Simulation summary

r2SCAN+rVV10 run on Hf(SeO3)2 (space group R3) finished: mean electron mass = 1.50 electron masses
r2SCAN run on KBS2O8 (space group P4/ncc) finished: energy of formation = -1.81 eV per atom